Calculated properties

Calculations on a bilayer of GaSe-type GaInSe2 (Se-Ga-In-Se from the bottom) in AbbA AbbA stacking (stacking sequence read from the bottom up, capital letters denote anions) with HSE06-D3(BJ) on r²SCAN+rVV10 geometries (remark: not checked against measurements; sensitive to the layer spacing, which this method didn't relax) yield an energy relative to AbbA BccB stacking of 120.97 meV per unit cell.

With r²SCAN+rVV10, we obtain for a bilayer of GaSe-type GaInS2 (S-Ga-In-S from the bottom) on GaSe-type GaInS2 (S-In-Ga-S from the bottom) in AbbA AbbA stacking (stacking sequence read from the bottom up, capital letters denote anions) (remark: not checked against measurements) an energy relative to AbbA BccB stacking of 76.30 meV per unit cell and an interlayer spacing between the facing atomic planes of 3.836 Å.